Computed values

We ran r2SCAN meta-GGA on BiScO₄ (I4₁md, tetragonal) and found that its total magnetic moment per atom is 0.0 μB/atom. We ran r2SCAN meta-GGA on Cs2CuBi (Cmcm) and found that its total magnetic moment per atom is 0.0 μB/atom. When CsRh₅IrAl₄Te₂ (Pmmm, orthorhombic) is calculated with r2SCAN meta-GGA, the total magnetic moment per atom is 0.0 μB/atom. When K₃Co₁₂Ge₂As₃₄ (C2/m, monoclinic) is calculated with r2SCAN meta-GGA (remark: the magnetic order is undecided), the total magnetic moment per atom is 0.0 μB/atom. When TaRu₃ (P-6m2, hexagonal) is calculated with r2SCAN meta-GGA, the total magnetic moment per atom is 0.0 μB/atom. We ran HSE06 hybrid DFT on CaZnZrF₈ (I-4, tetragonal) and found that its total magnetic moment per atom is 0.0 μB/atom. We ran r2SCAN meta-GGA on Rb₂Os₂O₉ (P1, triclinic) and found that its total magnetic moment per atom is 0.0 μB/atom. When Hg₃Cd₄O₆(OH)Cl (P2/m, monoclinic) is calculated with r2SCAN+rVV10, the total magnetic moment per atom is 0.0 μB/atom. When La₂PtAs₂ (P6₃/mmc, hexagonal) is calculated with r2SCAN+rVV10, the total magnetic moment per atom is 0.0 μB/atom. We ran r2SCAN+rVV10 on AlGeTe (P-3m1, trigonal) and found that its total magnetic moment per atom is 0.0 μB/atom. We ran r2SCAN meta-GGA on ErY2CuO6 (P1) (remark: 4f moments left out) and found that its total magnetic moment per atom is 0.0 μB/atom. We ran r2SCAN+rVV10 on Zr5Mo11TcSbO48 (Cm) and found that its total magnetic moment per atom is 0.0 μB/atom. When Cs₄Mg₃Cd₃Te₈ (I222, orthorhombic) is calculated with r2SCAN+rVV10, the total magnetic moment per atom is 0.0 μB/atom. We ran r2SCAN+rVV10 on AgAuSc₂O₄ (R-3m, rhombohedral) and found that its total magnetic moment per atom is 0.0 μB/atom. When Ti5C3N (R3m) is calculated with r2SCAN meta-GGA (remark: the magnetic order is undecided), the total magnetic moment per atom is 0.1 μB/atom. When Sb₃₂O₄₇Se (P1, triclinic) is calculated with r2SCANh, the total magnetic moment per atom is 0.0 μB/atom.